DFT results

Task: estimate the r2SCAN meta-GGA result for Hf₂BiAs [R3m].
Answer: V_zz(Bi) -2.50 ×10²¹ V/m², asymmetry parameter of the electric field gradient at Bi 0.00, size of the Bi NMR quadrupolar coupling C_Q 25.5 MHz, highest Bi NQR frequency 4.25 MHz, V_zz(As) 0.62 ×10²¹ V/m² and asymmetry parameter of the electric field gradient at As 0.00

Q: What does r2SCAN meta-GGA give for Na₂CrSe₃ [C2/m]?
A: The V_zz(Cr) is -1.45 ×10²¹ V/m², the asymmetry parameter of the electric field gradient at Cr is 0.09, the size of the Cr NMR quadrupolar coupling C_Q is 5.25 MHz and the highest Cr NQR frequency is 2.63 MHz.

Q: What does r2SCAN+rVV10 give for CsYZnTe₃ [Cmcm]?
A: The V_zz(Zn) is -2.71 ×10²¹ V/m², the asymmetry parameter of the electric field gradient at Zn is 0.53, the size of the Zn NMR quadrupolar coupling C_Q is 8.00 MHz and the highest Zn NQR frequency is 2.29 MHz.

Task: estimate the r2SCAN meta-GGA result for YbGa₂ [P6/mmm].
Answer: V_zz(Ga) 4.73 ×10²¹ V/m², asymmetry parameter of the electric field gradient at Ga 0.00, size of the Ga NMR quadrupolar coupling C_Q 19.5 MHz and highest Ga NQR frequency 9.77 MHz

Task: estimate the r2SCAN meta-GGA result for Ba₃Au₃Ga [C2/m].
Answer: V_zz(Ga) 4.68 ×10²¹ V/m², asymmetry parameter of the electric field gradient at Ga 0.49, size of the Ga NMR quadrupolar coupling C_Q 19.3 MHz and highest Ga NQR frequency 10.0 MHz

Q: What does r2SCAN+rVV10 give for TlPtH₂Cl₈ [C2/m]?
A: The V_zz(Tl) is -18.3 ×10²¹ V/m², the asymmetry parameter of the electric field gradient at Tl is 0.62, the V_zz(H) is 1.53 ×10²¹ V/m², the asymmetry parameter of the electric field gradient at H is 0.07, the size of the H NMR quadrupolar coupling C_Q is 0.106 MHz and the highest H NQR frequency is 0.081 MHz.

Q: What does r2SCAN meta-GGA give for LaCoNi2Ga4 [R-3m]?
A: The V_zz(La) is 4.12 ×10²¹ V/m², the asymmetry parameter of the electric field gradient at La is 0.04, the size of the La NMR quadrupolar coupling C_Q is 20.5 MHz, the highest La NQR frequency is 4.40 MHz, the V_zz(Co) is 0.43 ×10²¹ V/m² and the asymmetry parameter of the electric field gradient at Co is 0.38.

Q: What does r2SCAN meta-GGA give for NiHf₂N₂ [I4/mmm]?
A: The V_zz(Ni) is 3.26 ×10²¹ V/m², the asymmetry parameter of the electric field gradient at Ni is 0.00, the size of the Ni NMR quadrupolar coupling C_Q is 12.8 MHz, the highest Ni NQR frequency is 6.39 MHz, the V_zz(Hf) is 8.67 ×10²¹ V/m² and the asymmetry parameter of the electric field gradient at Hf is 0.00.

Q: What does r2SCAN meta-GGA give for Ti₂VSe₄ [Cm]?
A: The V_zz(V) is -1.33 ×10²¹ V/m², the asymmetry parameter of the electric field gradient at V is 0.72, the size of the V NMR quadrupolar coupling C_Q is 1.67 MHz and the highest V NQR frequency is 0.338 MHz.

Task: estimate the r2SCAN+rVV10 result for FrCoAmSe₃ [Cmcm].
Answer: V_zz(Fr) 14.4 ×10²¹ V/m², asymmetry parameter of the electric field gradient at Fr 0.90, V_zz(Co) 2.38 ×10²¹ V/m², asymmetry parameter of the electric field gradient at Co 0.91, size of the Co NMR quadrupolar coupling C_Q 24.2 MHz and highest Co NQR frequency 4.72 MHz

Q: What does r2SCAN+rVV10 give for YCl₂F [Immm]?
A: The V_zz(Y) is -8.78 ×10²¹ V/m², the asymmetry parameter of the electric field gradient at Y is 0.64, the V_zz(Cl) is -4.63 ×10²¹ V/m², the asymmetry parameter of the electric field gradient at Cl is 0.53, the size of the Cl NMR quadrupolar coupling C_Q is 9.15 MHz and the highest Cl NQR frequency is 4.79 MHz.

Q: What does r2SCAN+rVV10 give for Rb4AgI2Br [P2/m]?
A: The V_zz(Ag) is 0.58 ×10²¹ V/m², the asymmetry parameter of the electric field gradient at Ag is 0.49, the V_zz(Br) is -0.79 ×10²¹ V/m², the asymmetry parameter of the electric field gradient at Br is 0.56, the size of the Br NMR quadrupolar coupling C_Q is 5.92 MHz and the highest Br NQR frequency is 3.11 MHz.

Q: What does r2SCAN meta-GGA give for Nb₄SiC₂ [Cmcm]?
A: The V_zz(Si) is 1.30 ×10²¹ V/m², the asymmetry parameter of the electric field gradient at Si is 0.61, the V_zz(C) is -0.83 ×10²¹ V/m² and the asymmetry parameter of the electric field gradient at C is 0.09.

Task: estimate the r2SCAN meta-GGA result for Nb₂RhPd [P4/mmm].
Answer: V_zz(Nb) -1.27 ×10²¹ V/m², asymmetry parameter of the electric field gradient at Nb 0.00, size of the Nb NMR quadrupolar coupling C_Q 9.82 MHz, highest Nb NQR frequency 1.64 MHz, V_zz(Rh) 2.96 ×10²¹ V/m² and asymmetry parameter of the electric field gradient at Rh 0.00

Task: estimate the r2SCAN+rVV10 result for RaVSeS₂ [Amm2].
Answer: V_zz(V) -0.92 ×10²¹ V/m², asymmetry parameter of the electric field gradient at V 0.82, size of the V NMR quadrupolar coupling C_Q 1.15 MHz, highest V NQR frequency 0.229 MHz, V_zz(Se) -9.76 ×10²¹ V/m² and asymmetry parameter of the electric field gradient at Se 0.44

Q: What does r2SCAN+U give for RbMnCl₂F [P4/mmm]?
A: The V_zz(Rb) is 0.71 ×10²¹ V/m², the asymmetry parameter of the electric field gradient at Rb is 0.00, the size of the Rb NMR quadrupolar coupling C_Q is 2.30 MHz, the highest Rb NQR frequency is 1.15 MHz, the V_zz(Mn) is -5.93 ×10²¹ V/m² and the asymmetry parameter of the electric field gradient at Mn is 0.00.

Q: What does r2SCAN+rVV10 give for PbZn₂Br₆ [C2/c]?
A: The V_zz(Pb) is 6.95 ×10²¹ V/m², the asymmetry parameter of the electric field gradient at Pb is 0.46, the V_zz(Zn) is 1.01 ×10²¹ V/m², the asymmetry parameter of the electric field gradient at Zn is 0.49, the size of the Zn NMR quadrupolar coupling C_Q is 2.99 MHz and the highest Zn NQR frequency is 0.859 MHz.

Q: What does r2SCAN+rVV10 give for AlAsS₃ [C2/m]?
A: The V_zz(Al) is 1.26 ×10²¹ V/m², the asymmetry parameter of the electric field gradient at Al is 0.19, the size of the Al NMR quadrupolar coupling C_Q is 4.47 MHz, the highest Al NQR frequency is 1.33 MHz, the V_zz(As) is -19.3 ×10²¹ V/m² and the asymmetry parameter of the electric field gradient at As is 0.18.

Q: What does r2SCAN meta-GGA give for CdIr₂F₁₂ [C2/c]?
A: The V_zz(Cd) is 6.38 ×10²¹ V/m² and the asymmetry parameter of the electric field gradient at Cd is 0.38.

Q: What does r2SCAN+U give for ZnCrO(PO4) [C2/c]?
A: The V_zz(Zn) is -13.6 ×10²¹ V/m², the asymmetry parameter of the electric field gradient at Zn is 0.38, the size of the Zn NMR quadrupolar coupling C_Q is 40.0 MHz, the highest Zn NQR frequency is 11.7 MHz, the V_zz(Cr) is -10.5 ×10²¹ V/m² and the asymmetry parameter of the electric field gradient at Cr is 0.18.

Task: estimate the r2SCAN meta-GGA result for Ni₄ZnGa₃ [P4/mmm].
Answer: V_zz(Ni) 0.63 ×10²¹ V/m², asymmetry parameter of the electric field gradient at Ni 0.94, size of the Ni NMR quadrupolar coupling C_Q 2.48 MHz, highest Ni NQR frequency 1.41 MHz, V_zz(Zn) -0.21 ×10²¹ V/m² and asymmetry parameter of the electric field gradient at Zn 0.00

Task: estimate the r2SCAN+rVV10 result for C₃H₈CaNO₇P [P2₁].
Answer: V_zz(Ca) 1.27 ×10²¹ V/m², asymmetry parameter of the electric field gradient at Ca 0.74, size of the Ca NMR quadrupolar coupling C_Q 1.25 MHz, highest Ca NQR frequency 0.252 MHz, V_zz(P) 5.28 ×10²¹ V/m² and asymmetry parameter of the electric field gradient at P 0.15

Task: estimate the r2SCAN meta-GGA result for Mn₃ZnN antiperovskite.
Answer: V_zz(Mn) -6.51 ×10²¹ V/m², asymmetry parameter of the electric field gradient at Mn 0.01, size of the Mn NMR quadrupolar coupling C_Q 51.9 MHz, highest Mn NQR frequency 15.6 MHz, V_zz(Zn) 0.30 ×10²¹ V/m² and asymmetry parameter of the electric field gradient at Zn 0.00

Q: What does r2SCAN meta-GGA give for Ni2Cu2AuZn2 [C2/m]?
A: The V_zz(Ni) is 1.07 ×10²¹ V/m², the asymmetry parameter of the electric field gradient at Ni is 0.26, the size of the Ni NMR quadrupolar coupling C_Q is 4.19 MHz, the highest Ni NQR frequency is 2.12 MHz, the V_zz(Cu) is -1.72 ×10²¹ V/m² and the asymmetry parameter of the electric field gradient at Cu is 0.54.

Task: estimate the r2SCAN meta-GGA result for Rh₁₄IrCu [Amm2].
Answer: V_zz(Cu) -1.01 ×10²¹ V/m², asymmetry parameter of the electric field gradient at Cu 0.03, size of the Cu NMR quadrupolar coupling C_Q 5.35 MHz and highest Cu NQR frequency 2.67 MHz

Q: What does r2SCAN meta-GGA give for Sr₂CaZn₉ [R3̄m]?
A: The V_zz(Sr) is -0.49 ×10²¹ V/m², the asymmetry parameter of the electric field gradient at Sr is 0.00, the size of the Sr NMR quadrupolar coupling C_Q is 3.58 MHz, the highest Sr NQR frequency is 0.596 MHz, the V_zz(Ca) is 1.59 ×10²¹ V/m² and the asymmetry parameter of the electric field gradient at Ca is 0.00.

Q: What does r2SCAN meta-GGA give for HoHP₄O₁₂ [P2₁/c]?
A: The V_zz(H) is 2.64 ×10²¹ V/m², the asymmetry parameter of the electric field gradient at H is 0.15, the size of the H NMR quadrupolar coupling C_Q is 0.182 MHz and the highest H NQR frequency is 0.144 MHz.

Task: estimate the r2SCAN+U result for Ba₂YCu₂CoO₇ [Pmmm].
Answer: V_zz(Ba) -7.98 ×10²¹ V/m², asymmetry parameter of the electric field gradient at Ba 0.75, size of the Ba NMR quadrupolar coupling C_Q 45.5 MHz, highest Ba NQR frequency 24.8 MHz, V_zz(Y) -1.75 ×10²¹ V/m² and asymmetry parameter of the electric field gradient at Y 0.76

Task: estimate the r2SCAN meta-GGA result for Co2NiZnN [P4/mmm].
Answer: V_zz(Co) -3.06 ×10²¹ V/m², asymmetry parameter of the electric field gradient at Co 0.76, size of the Co NMR quadrupolar coupling C_Q 31.1 MHz, highest Co NQR frequency 6.25 MHz, V_zz(Ni) 3.46 ×10²¹ V/m² and asymmetry parameter of the electric field gradient at Ni 0.00

Q: What does r2SCAN meta-GGA give for Sr₂Cu₄SbAs₃ [P4̄m2]?
A: The V_zz(Sr) is 1.98 ×10²¹ V/m², the asymmetry parameter of the electric field gradient at Sr is 0.20, the size of the Sr NMR quadrupolar coupling C_Q is 14.6 MHz, the highest Sr NQR frequency is 2.43 MHz, the V_zz(Sb) is -28.9 ×10²¹ V/m² and the asymmetry parameter of the electric field gradient at Sb is 0.00.

Task: estimate the r2SCAN meta-GGA result for RbTlMoO₄ [P2₁/m].
Answer: V_zz(Rb) -7.04 ×10²¹ V/m², asymmetry parameter of the electric field gradient at Rb 0.04, size of the Rb NMR quadrupolar coupling C_Q 22.7 MHz, highest Rb NQR frequency 11.4 MHz, V_zz(Tl) 6.18 ×10²¹ V/m² and asymmetry parameter of the electric field gradient at Tl 0.88

Task: estimate the r2SCAN meta-GGA result for Mg2AgGa2 [P4/mbm].
Answer: V_zz(Mg) 0.74 ×10²¹ V/m², asymmetry parameter of the electric field gradient at Mg 0.13, size of the Mg NMR quadrupolar coupling C_Q 3.55 MHz, highest Mg NQR frequency 1.06 MHz, V_zz(Ag) 9.94 ×10²¹ V/m² and asymmetry parameter of the electric field gradient at Ag 0.00